tungsten in Im-3m, pure shear stress on the (123) plane in the [-1-11] direction by r²SCAN => distance between the W-W neighbours that the load stretches most (at 17.5% shear strain) 3.456 Å, distance between the W-W neighbours that the load stretches most (at 19.2% shear strain) 3.488 Å, distance between the W-W neighbours that the load stretches most (at 21% shear strain) 3.521 Å